- β-trisilicon tetranitride, uniaxial [0001] strain of +2%: DFT (PBEsol) (remark: doubtful) energy relative to the unstrained cell 6.132 meV/atom